First-principles data

## orthorhombic lutetium orthovanadate in Cmcm
r²SCAN results
energy relative to the I41/amd phase: 77.29 meV/atom

## tetragonal yttrium orthovanadate in P4/nbm
SG4 results
energy relative to the I41/amd phase: 79.25 meV/atom